First-principles data

With r²SCAN with HSE06 band edges, we obtain for Cu2CdGeSe2S2 in Fmm2 a p-type doping limit above the VBM of 0.09 eV and a depth of the n-type pinning level below E_C of 0.43 eV.